First-principles data

[r²SCAN+rVV10] silicon-rich hydrogenated amorphous silicon nitride (SiN:H) with 13% H (modelled as Si52N56H16), reaction Si-N + H2 → Si-H + H-N of one molecule with one Si-N bond, at one 1.85 Å bond picked for a low transition state, with the attacked Si bonded to 4 N, and the leaving N to 3 Si at angles of 110° and 131° to the bond (remark: the glass is a bond-switching model): zero-point correction to the energy of the molecule beside the bond before it reacts (relative to the free gas and the empty glass) = 0.06 eV, zero-point correction to the transition-state energy (relative to the free gas and the empty glass) = 0.11 eV, zero-point correction to the reaction energy (from the free gas and the empty glass) = 0.29 eV
[r²SCAN+rVV10] Si32C16O48H32 model of organosilicate glass (SiCOH) in which one bridge in four is CH2, reaction Si-C + H2 → Si-H + H-C of one molecule with one Si-C bond, at one 1.86 Å bond picked for a low transition state, with the attacked Si bonded to 1 O and 3 C, and the leaving C to 2 H and 2 Si at angles of 99°, 107° and 132° to the bond (remark: the glass is a bond-switching model): zero-point correction to the energy of the molecule beside the bond before it reacts (relative to the free gas and the empty glass) = 0.10 eV, zero-point correction to the reaction energy (from the free gas and the empty glass) = 0.27 eV
[r²SCAN+rVV10] low-k organosilicate glass (SiCOH) with a 2:3 CH3:Si ratio (Si27C18O45H54 supercell), reaction Si-O + HCl → Si-Cl + H-O of one molecule with one Si-O bond, at one 1.65 Å bond picked for a low transition state, with the attacked Si bonded to 3 O and 1 C, and the leaving O to 2 Si at an angle of 127° to the bond (remark: the glass is a bond-switching model): zero-point correction to the energy of the molecule beside the bond before it reacts (relative to the free gas and the empty glass) = 0.06 eV, zero-point correction to the reaction energy (from the free gas and the empty glass) = 0.12 eV
[r²SCAN+rVV10] densified amorphous SiO2, reaction Si-O + H2O → Si-OH + H-O of one molecule with one Si-O bond, at one 1.63 Å bond picked as typical, with the attacked Si bonded to 4 O, and the leaving O to 2 Si at an angle of 131° to the bond (remark: the glass is a bond-switching model; other bonds change too): zero-point correction to the energy of the molecule beside the bond before it reacts (relative to the free gas and the empty glass) = 0.15 eV
[r²SCAN+rVV10] amorphous Hf2Si2O5N2, reaction Hf-O + H2O → Hf-OH + H-O of one molecule with one Hf-O bond, at one 2.36 Å bond picked as typical, with the attacked Hf bonded to 6 O and 1 N, and the leaving O to 3 Hf at angles of 91° and 124° to the bond (remark: a learned potential made the glass): zero-point correction to the energy of the molecule beside the bond before it reacts (relative to the free gas and the empty glass) = 0.13 eV
[r²SCAN+rVV10] hydrogenated a-SiCN containing 39 atom % H (Si36N22C28H54 supercell), reaction Si-H + H2 → Si-H + H2 of one molecule with one Si-H bond, at one 1.46 Å bond picked for a low product, with the attacked Si bonded to 1 H and 3 N, and the leaving H to 1 Si (remark: the glass is a bond-switching model): zero-point correction to the energy of the molecule beside the bond before it reacts (relative to the free gas and the empty glass) = 0.07 eV
[r²SCAN+rVV10] hydrogenated a-SiCN containing 21 atom % H (Si46N32C26H28 supercell), reaction Si-N + H2O → Si-OH + H-N of one molecule with one Si-N bond, at one 1.79 Å bond picked as typical, with the attacked Si bonded to 4 N, and the leaving N to 3 Si at angles of 115° and 124° to the bond (remark: the glass is a bond-switching model; other bonds change too; this glass's gap and easiest reactions may be those of defects): zero-point correction to the energy of the molecule beside the bond before it reacts (relative to the free gas and the empty glass) = 0.12 eV
[r²SCAN+rVV10] non-crystalline Na2Si2O5, reaction Na-O + H2O → Na-OH + H-O of one molecule with one Na-O bond, at one 2.23 Å bond picked as typical, with the attacked Na bonded to 5 O, and the leaving O to 1 Si and 3 Na at angles of 97°, 97° and 134° to the bond (remark: a learned potential made the glass; other bonds change too): zero-point correction to the energy of the molecule beside the bond before it reacts (relative to the free gas and the empty glass) = 0.10 eV
[r²SCAN+rVV10] amorphous hydrogenated silicon carbide (a-SiC:H) containing 42 at.% hydrogen (Si40C44H60 model), reaction Si-Si + HCl → Si-Cl + H-Si of one molecule with one Si-Si bond, at one 2.4 Å bond picked as typical, with the attacked Si bonded to 1 H, 1 C and 2 Si, and the leaving Si to 3 C and 1 Si at angles of 89°, 111° and 119° to the bond (remark: the glass is a bond-switching model): zero-point correction to the energy of the molecule beside the bond before it reacts (relative to the free gas and the empty glass) = 0.04 eV, zero-point correction to the reaction energy (from the free gas and the empty glass) = 0.10 eV
[r²SCAN+rVV10] FSG (SiOF) with 7 at.% F (modeled as Si36F8O68), reaction Si-F + NH3 → Si-NH2 + HF of one molecule with one Si-F bond, at one 1.58 Å bond picked for a low transition state, with the attacked Si bonded to F at 1.58, O at 1.60, O at 1.61 and O at 1.62 Å, and the leaving F to Si at 1.58 Å, the 2nd of 2 such (remark: the glass is a bond-switching model): zero-point correction to the energy of the molecule beside the bond before it reacts (relative to the free gas and the empty glass) = 0.15 eV, zero-point correction to the reaction energy (from the free gas and the empty glass, with the by-product removed to the gas) = -0.05 eV
[r²SCAN+rVV10] amorphous SiOCN with 11 at.% H (Si40O40N18C10H14 model), reaction Si-O + H2O → Si-OH + H-O of one molecule with one Si-O bond, at one 1.67 Å bond picked for a low product, with the attacked Si bonded to 3 O and 1 C, and the leaving O to 2 Si at an angle of 172° to the bond (remark: the glass is a bond-switching model): zero-point correction to the energy of the molecule beside the bond before it reacts (relative to the free gas and the empty glass) = 0.07 eV, zero-point correction to the transition-state energy (relative to the free gas and the empty glass) = 0.02 eV, zero-point correction to the reaction energy (from the free gas and the empty glass) = 0.12 eV
[r²SCAN+rVV10] hydrogenated amorphous silicon nitride (SiN:H) with 20% H (modelled as Si44N62H26), reaction Si-H + HF → Si-F + H2 of one molecule with one Si-H bond, at one 1.49 Å bond picked as typical, with the attacked Si bonded to 1 H and 3 N, and the leaving H to 1 Si (remark: the glass is a bond-switching model): zero-point correction to the energy of the molecule beside the bond before it reacts (relative to the free gas and the empty glass) = 0.06 eV, zero-point correction to the transition-state energy (relative to the free gas and the empty glass) = -0.05 eV, zero-point correction to the reaction energy (from the free gas and the empty glass, with the by-product removed to the gas) = -0.15 eV
[r²SCAN+rVV10] low-k organosilicate glass (SiCOH) with a 1:1 CH3:Si ratio (Si22C22O33H66 supercell), reaction Si-O + H2 → Si-H + H-O of one molecule with one Si-O bond, at one 1.63 Å bond picked for a low product, with the attacked Si bonded to 3 O and 1 C, and the leaving O to 2 Si at an angle of 135° to the bond (remark: the glass is a bond-switching model): zero-point correction to the energy of the molecule beside the bond before it reacts (relative to the free gas and the empty glass) = 0.11 eV, zero-point correction to the transition-state energy (relative to the free gas and the empty glass) = 0.12 eV, zero-point correction to the reaction energy (from the free gas and the empty glass) = 0.24 eV
[r²SCAN+rVV10] BPSG with an atomic ratio B:P:Si = 3:2:14 (modeled as Si28B6P4O75), reaction B-O + H2O → B-OH + H-O of one molecule with one B-O bond, at one 1.37 Å bond picked as typical, with the attacked B bonded to 3 O, and the leaving O to 1 B and 1 Si at an angle of 138° to the bond (remark: the glass is a bond-switching model): zero-point correction to the energy of the molecule beside the bond before it reacts (relative to the free gas and the empty glass) = 0.10 eV, zero-point correction to the transition-state energy (relative to the free gas and the empty glass) = -0.01 eV, zero-point correction to the reaction energy (from the free gas and the empty glass) = 0.11 eV
[r²SCAN+rVV10] organosilicate glass (SiCOH) with one methyl group to three Si (modelled as Si30C10O55H30), reaction Si-O + H2 → Si-H + H-O of one molecule with one Si-O bond, at one 1.6 Å bond picked as typical, with the attacked Si bonded to 4 O, and the leaving O to 2 Si at an angle of 164° to the bond (remark: the glass is a bond-switching model): zero-point correction to the energy of the molecule beside the bond before it reacts (relative to the free gas and the empty glass) = 0.07 eV, zero-point correction to the transition-state energy (relative to the free gas and the empty glass) = 0.14 eV, zero-point correction to the reaction energy (from the free gas and the empty glass) = 0.26 eV
[r²SCAN+rVV10] non-crystalline Al2SiO5, reaction Si-O + NH3 → Si-NH2 + H-O of one molecule with one Si-O bond, at one 1.66 Å bond picked as typical, with the attacked Si bonded to 4 O, and the leaving O to 1 Si and 2 Al at angles of 106° and 116° to the bond (remark: a learned potential made the glass; other bonds change too): zero-point correction to the energy of the molecule beside the bond before it reacts (relative to the free gas and the empty glass) = 0.19 eV